Compound	Symmetry	Case	Theory	Computed band-gap energy [eV]
orthorhombic BeCd3SeTe3	Amm2, no. 38	with the lattice vectors of BeZn3SeTe3	HSE12s	2.27
K2CdSnCl6	R3	on the lattice of K2CdSnBr6	evGW0@r2SCAN	4.66
cubic MnRhCoGe	F-43m, no. 216	+2% strain applied along the [111] axis	HSE06	0.00
monoclinic Pb2HgSTeSe	Cm, no. 8	-	r2SCANh	0.82